Calculated properties

PBEsol on HSE06 geometries predicts that the Al_Zr-Cl_O complex in monoclinic zirconium oxide (charge -1, spin 1/2, on the O site with 3 Zr at a mean 2.09 Å, about C1 symmetry, nucleus: Al with 5 O at 1.82 to 2.03 Å and 1 Cl at 2.33 Å, part of the defect, 4.64 Å from the atom with the most spin) (remark: the sign means little, as η is near 1) has a ²⁷Al nuclear quadrupole coupling constant (NQCC) of -4.00 MHz.
PBE0-D3(BJ)//ωB97X-D3(BJ) predicts that the homogeneous gas-phase silylation step MoBr₄ + SiHCl₃ → Mo(SiCl₃)Br₃ + HBr (remark: not checked against measurements) has a H(products) − H(reactants) at 298 K of 74.4 kJ mol⁻¹.
LAK on r²SCAN geometries gives an In atom (with a share of the trapped electrons; neighbours O at 2.14, 2.19 and 2.23 Å; nearest metal Ga at 2.99 Å; 1.63 Å from the defect) at an O vacancy (charge 0; the missing O was bonded to 1 In and 2 Ga; nearest metals In at 1.6 Å, Ga at 1.8 Å, Ga at 2.1 Å, In at 2.9 Å and In at 3.6 Å) in non-crystalline In–Ga–Zn oxide with [In]:[Ga]:[Zn] = 2:3:1 (remark: such values missed their lab check, which had only other elements; a learned potential made the glass; the sign means little, as η is near 1) a nuclear quadrupole interaction constant C_Q(¹¹⁵In) of -197 MHz and a quadrupole asymmetry parameter η of 0.91.
ωB97M-V/SMD//B3LYP-D4 gives the aqueous cleavage of the Si-O bond of Si(OH)3-OB(OH)3⁻ (a cluster model of borosilicate glass) by HO2⁻ (keeping its O-O bond) (associative alternative to the lowest reaction path identified, at 1 M etchant with 3 more explicit waters) (remark: this method missed its lab check; continuum solvation is poor at so high a charge) an overall free-energy barrier ΔG‡ (25 °C, largest climb from the reactants or any earlier minimum) of 65.1 kJ mol⁻¹.
PBEsol on HSE06 geometries predicts that Zn on Sn's site in rutile SnO2 (space group P42/mnm) (charge -1, spin 1/2, about Cs symmetry, nucleus: Sn with 6 O at 1.99 to 2.16 Å, 2.16 Å from the atom with the most spin) (remark: the isotropic part lacks core polarization) has a Fermi contact term of the ¹¹⁹Sn hyperfine interaction of 152 MHz and an anisotropic part (A∥ − a)/2 of the ¹¹⁹Sn hyperfine interaction of 3.93 MHz.
HSE06 gives the Ga_Al-N_O complex in corundum (aluminium oxide) (charge +2, spin 1/2, about C1 symmetry, nucleus: Al with 6 O at 1.84 to 2.04 Å, 2.88 Å from the atom with the most spin) (remark: the isotropic part lacks core polarization) a principal ²⁷Al hyperfine coupling of smallest magnitude of 11.8 MHz, a ²⁷Al principal hyperfine constant Aii (middle in magnitude) of 12.5 MHz and a ²⁷Al principal hyperfine constant Aii (largest in magnitude) of 18.6 MHz.
r2SCAN predicts that the recoil ejection of CuI from the surface of clean Cu(111) surface after addition of 1.5 I/nm² (kick along the outward normal to the group CuI as a whole with ligands that it shared with its neighbours, which has 9 Cu-Cu and 2 I-Cu bonds to the surface and whose Cu lies 2.22 Å below the highest atom, 0.66 nm² cell at 0 K) has an average Cu–Cu bond distance to the substrate before the kick of 2.53 Å, an average I-Cu bond length to the surface before the kick of 2.67 Å, an intragroup Cu-I bond length before the kick of 2.67 Å, a total Bader charge of the group before recoil of -0.24 e, a q_Bader of the kicked Cu (before the kick) of 0.06 e and an average Bader charge on the bonded Cu neighbours prior to recoil of 0.01 e.
LAK on r²SCAN geometries predicts that an O atom (bonded to 2 In, 1 Ga and 1 Zn at 1.95 to 2.28 Å) in non-crystalline In–Ga–Zn oxide with [In]:[Ga]:[Zn] = 3:2:1 (quenched structure 3, no defects) (remark: such values missed their lab check; a learned potential made the glass) has a ¹⁷O quadrupole coupling constant (C_Q) of 1.31 MHz.
LAK on r²SCAN geometries gives a Zn atom (bonded to 5 O; to 6 O without the defect; 3.46 Å from the defect) at an O vacancy with one H 2.4 Å away (charge -1; as H on metal; the missing O was bonded to 2 In, 1 Ga and 1 Zn; the metals nearest to the vacant site are In at 1.7 Å, Ga at 1.9 Å, Zn at 2.3 Å, In at 2.6 Å and Zn at 3.4 Å) in amorphous In-Ga-Zn oxide (In:Ga:Zn = 1:3:6) (remark: such values missed their lab check; a learned potential made the glass; it may ionize in a larger cell; metals trap two of the electrons, and in HSE06 such forms are almost never as stable as charge +1) a QCC C_Q for Zn-67 of -18.6 MHz.
HSE06 predicts that the B_Al-V_N complex in wurtzite aluminum nitride (charge +2, spin 1/2, about Cs symmetry, nucleus: N with 4 Al at 1.85 to 1.92 Å, 1.85 Å from the atom with the most spin, mean of 2 alike) has an isotropic hyperfine parameter A_iso of ¹⁴N of 6.16 MHz, a nitrogen-14 anisotropic hyperfine parameter (A∥ − a)/2 of 1.53 MHz, a ¹⁴N nuclear quadrupole coupling constant of 0.53 MHz, a η of 0.57, an integrated spin magnetization in the atom's Voronoi volume of 0.029 electrons and a site-projected net spin of s character (PAW sphere) of 0.002 electrons.
PBEsol ΔSCF on r²SCAN+rVV10 geometries predicts that a C atom (bonded to H and 2 O) of intact adsorbed HCOOH on fluorinated wurtzite ZnO(10-10) (F coverage 11.9 nm⁻²) (surface coverage 0.75 nm⁻²) (remark: not checked against measurements; the surface is metastable, as it has a lower form; at best metastable, as a reacted form is lower; less sure, as electrons probably drifted into a level that the hole pulls down) has a C 1s XPS peak shift on the binding-energy scale (zero at C bonded to H and 2 O in gas-phase HCOOH) of -0.25 eV.
r²SCAN+rVV10 gives a lone phosphorus adatom on monolayer MoSe₂ (remark: not checked against measurements) an atomic adsorption energy with respect to the isolated atom (negative means binding) of -0.524 eV.
LAK on r²SCAN geometries predicts that a Ga atom (bonded to 4 O at 1.84 to 1.89 Å) (the lower in coupling of 2 such) in non-crystalline Ga-Zn oxide of metal composition Ga:Zn = 1:1 (quenched structure 4, no defects) (remark: such values missed their lab check; a learned potential made the glass) has a ⁷¹Ga quadrupole coupling C_Q (eQV_zz/h) of -10.2 MHz.
r²SCAN with semicore states predicts that an O atom (bonded to 2 In and 2 Ga at 1.88 to 2.65 Å) in non-crystalline In-Ga oxide of metal composition In:Ga = 1:5 (quenched structure 5, no defects) (remark: such values missed their lab check; a learned potential made the glass) has a ¹⁷O quadrupole coupling constant (C_Q) of 2.44 MHz.
PBEsol gives the band of the antisymmetric N-C stretch of CH3 bonded to N (mixed with the rock of CH3 bonded to N; the higher in wavenumber of 2 such; 4 modes per cell) at the reacting site after the step Hf(NMe2)4 → Hf(NMe2)3* + NMe2* on clean Ru(0001) (in-plane cell area of 1.0 nm²) (remark: not checked against measurements; the product may have lower forms) an IR band intensity per simulation cell (electric field along the surface normal) of 6.4 km/mol.
r²SCAN+rVV10 predicts that an antiparallel bilayer of H-WTe2 on SnS2 with its upper layer shifted 5/12 of the cell's long diagonal from AbC CbC stacking (sites lettered from the bottom, anions in capitals, strained to a common lattice, AbC AcA is at 1/3) (remark: not checked against measurements; rough, as the gap is nearly or fully closed) has an energy relative to AbC AcA stacking of 13.27 meV per unit cell, an interlayer distance between facing atomic planes of 3.340 Å and an electrostatic potential offset between vacuum plateaus (top minus bottom) of 163.6 mV.
r²SCAN+rVV10//rev-vdW-DF2 predicts that Rh(C2H4)2(acac) adsorbed on Rh(111) precovered with 7.6 O per nm² (1.57 nm² cell, acac: acetylacetonate) (remark: the same calculation in rev-vdW-DF2 missed its lab check on clean surfaces; the layer has a lower arrangement that the search missed; the slab's lower magnetic state isn't used) has an adsorbate binding energy (negative = attractive) of -1.89 eV.
r²SCAN+rVV10//rev-vdW-DF2 predicts that atomic H adsorbed on Ru/Si-terminated CsCl-type RuSi(110) precovered with 3.1 Cl per nm² (0.97 nm² cell) (remark: the same calculation in rev-vdW-DF2 missed its lab check on clean surfaces) has an E_form (ref. H₂(g)) of -0.34 eV and an adsorption energy difference from the bare surface (positive if weaker) of -0.06 eV.
HSE06 on r²SCAN geometries gives an O atom (bonded to 1 In and 2 Ga; 3.99 Å from the defect) (the lower in coupling of 2 such) at an O vacancy holding two H (charge 0; as two H on metals; the missing O was bonded to 3 Ga; nearest metals Ga at 1.9 Å, Ga at 2.3 Å, Ga at 2.4 Å, Ga at 2.9 Å and Ga at 3.0 Å) in non-crystalline In-Ga oxide of metal composition In:Ga = 1:2 (remark: such values missed their lab check; a learned potential made the glass) a ¹⁷O quadrupole coupling constant (C_Q) of 5.29 MHz.
r²SCAN+rVV10 gives the band of the symmetric Ge-H stretch of GeH3 bonded to Ge (2 modes per cell) at the reacting site after the step Ge2H6(g) → GeH3* + GeH3* (at the two atoms of one dimer (bare Ge and bare Ge)) on otherwise H-covered Ge(001)-2×1 (2.6 nm² cell) (remark: the product may have lower forms) a mean length of the bonds involved in the stretch of 1.530 Å and a Cartesian harmonic force constant k coupling the two atoms along their bond of 15.7 eV/Å².
binary-encounter-Bethe (BEB) theory on G0W0 levels//ωB97X-D3(BJ) gives gaseous In(NMe2)3 (name: tris(dimethylamido)indium) (remark: not checked against measurements) a total electron-impact ionization cross section Q_ion(50 eV) of 29.4 Å², a total electron-impact ionization cross section Q_ion(70 eV) of 31.1 Å², a total electron-impact ionization cross section Q_ion(100 eV) of 30.3 Å², a total electron-impact ionization cross section Q_ion(200 eV) of 24.2 Å², a total electron-impact ionization cross section Q_ion(500 eV) of 14.3 Å² and a total electron-impact ionization cross section Q_ion(1000 eV) of 8.73 Å².
r²SCAN with semicore states gives an O atom (bonded to 1 In and 2 Zn at 1.92 to 2.08 Å) in non-crystalline In-Zn oxide of metal composition In:Zn = 1:2 (quenched structure 4, no defects) (remark: such values missed their lab check; a learned potential made the glass) a ¹⁷O quadrupole coupling constant (C_Q) of 4.56 MHz.
a mean-field microkinetic model on rev-vdW-DF2 (worse than guessing on published processes) gives thermal ALD of MoSi2 on Mo/Si-terminated tetragonal MoSi2(110) from MoO2Br2, then SiH3N(CH3)2 (doses: 10 Pa for 2 s then 100 Pa for 10 s, with 5 s purges) (remark: this model missed its lab check; some by-products' volatility is assumed; no growth of MoSi2, with solid SiO2 favoured; that may be false, as this functional puts deposition too far uphill) a net growth per cycle of molybdenum at a deposition temperature of 100 °C of 0.00 atoms/nm², a net growth per cycle of silicon at a deposition temperature of 100 °C of 0.00 atoms/nm², a net growth per cycle of molybdenum at a deposition temperature of 200 °C of 0.0088 atoms/nm², a net growth per cycle of silicon at a deposition temperature of 200 °C of 0.018 atoms/nm², a net growth per cycle of molybdenum at a deposition temperature of 300 °C of 0.00 atoms/nm² and a net growth per cycle of silicon at a deposition temperature of 300 °C of 0.00 atoms/nm².
r²SCAN-D4/SMD//B3LYP-D4 predicts that the aqueous cleavage of the Hf-O bond of Hf(OH)₃-OZr(OH)₃ (a cluster model of doped or mixed HfO₂) by HCl (microsolvated by 3 additional H2O, c(preassociated etchant) = 1 mol/L, entering ligand first adds to the metal center) (remark: this method missed its lab check; the metal has fewer neighbors than in many solids, so may react far more easily than its film; the metal may hold too few waters; ωB97M-V's barriers on metals are below measured ones; forms with a further bridge, which can be much lower, were left out) has an overall free-energy barrier ΔG‡ (25 °C, largest climb from the reactants or any earlier minimum) of 51.2 kJ mol⁻¹ and a log10 of the reaction rate per bond in 1/s from the Eyring equation at 25 °C with the preassociated etchant complex at 1 M of 3.8.
RPBE//rev-vdW-DF2 predicts that CH3 adsorbed on Al-terminated RuAl(100) precovered with 1.9 chd per nm² (1.61 nm² cell, chd: 1,3-cyclohexadiene) (remark: the same calculation in rev-vdW-DF2 missed its lab check on clean surfaces) has an adsorbate binding energy (negative = attractive) of -1.97 eV.
RPBE//r²SCAN+rVV10 predicts that the etch step *NH + HCl(g) → Cl (on 2 Mo) + *NH-H (HCl splitting its H-Cl bond; once the site has reacted with 1 HCl) on clean β-Mo₂N(001) (surface area of 1.44 nm² per cell) (remark: not checked against measurements; its electronic state is in doubt; r2SCAN+rVV10's magnetism here may be an artefact; the surface is metastable, as it has a lower form) has an energy of reaction, separated reactants to product of -0.64 eV.
PBEsol predicts that the band of the antisymmetric Si-O stretch of O bonded to two Si (one mode per cell) at the reacting site after the step O-SiMe3* + SiCl4 → O-SiCl3* + SiMe3Cl (earlier: SiMe3(NMe2) binds at O-H and loses NMe2 as HNMe2) on OH-terminated α-cristobalite SiO₂(101) with 4.9 single Si-OH groups per nm² (in-plane cell area of 1.6 nm²) (remark: not checked against measurements; the product may have lower forms) has an IR band intensity per simulation cell (electric field along the surface normal) of 390 km/mol.
HISS gives a trivalent silicon center (three Si-Si back bonds) plus added chlorine near the (001) Si/HfSiO₄ boundary (at a depth of 0.7 Å in Si, measured from interface 1 between its upper (001) face and HfSiO₄) (remark: one site in one model; shallow levels aren't counted; a lower structure may be missing) a Fermi-level-independent charge state within the band gap of Si of 0.00 e.
r²SCAN-D4/SMD//B3LYP-D4 gives H₂O₂-mediated cleavage of the Ti–N bond in aqueous solution (O–O bond preserved, oxidised titanium nitride surface modelled as a Ti(OH)₃-NH₂ cluster) (microsolvated by 3 extra waters, 1 mol/L etchant, metal binds the entering ligand first) (remark: this method missed its lab check; includes the metal's uptake of water; the metal may hold too few waters) a Gibbs free energy of the reactant complex relative to the separated reactants at 25 °C of -13.0 kJ mol⁻¹, a G_rel of the 2nd TS (2 H transfers, T = 25 °C, zero at isolated reactants) of 1.5 kJ mol⁻¹ and a ΔG‡ of TS4 (Ti–N bond scission) measured from the separated reactants at 25 °C of -34.1 kJ mol⁻¹.
r2SCAN gives O on N's site next to interstitial F in wurtzite GaN (space group P63mc) (charge 0, Cs symmetry, local vibrational mode: the 4th highest of 5, in a phonon gap) (remark: its lab check passed, but had no case like this) a Δω_harm (¹⁶O → ¹⁸O at the defect O) of -19.7 cm-1.
transition-state theory on HSE06//r²SCAN+rVV10 with r²SCAN+rVV10's prefactor predicts that a single Al adatom on monolayer WSe₂ under 3% of biaxial tension (remark: the same calculation in r2SCAN+rVV10 missed its lab check on barriers; the program warned about an electronic state; may depend on the cell and k-mesh) has a surface-diffusion hop rate per path, lowest-barrier direction, 25 °C of 1.3e+07 s⁻¹, a surface-diffusion hop rate per path, lowest-barrier direction, 100 °C of 1.7e+08 s⁻¹, a surface-diffusion hop rate per path, lowest-barrier direction, 250 °C of 3.3e+09 s⁻¹ and a surface-diffusion hop rate per path, lowest-barrier direction, 400 °C of 1.7e+10 s⁻¹.
r2SCAN gives an In atom (bonded to 5 O and 1 H; to 6 O without the defect; 1.94 Å from the defect) at interstitial H (charge -1; as H on metal; nearest metals In at 1.9 Å, In at 1.9 Å, In at 3.2 Å, In at 3.2 Å and In at 3.5 Å) in non-crystalline In-Zn oxide of metal composition In:Zn = 5:1 (remark: not checked against measurements; a learned potential made the glass; usually not the lowest form at this charge; includes a lasting rearrangement of the glass; without the cell's charged background, about 0.2 eV higher per unit of positive charge; with the core hole its sign may differ) an initial-state In 1s core-level binding energy shift relative to the In average in the defect-free film of -0.14 eV and a ΔEB(In 1s, initial state) with respect to the same site in the defect-free cell of 0.03 eV.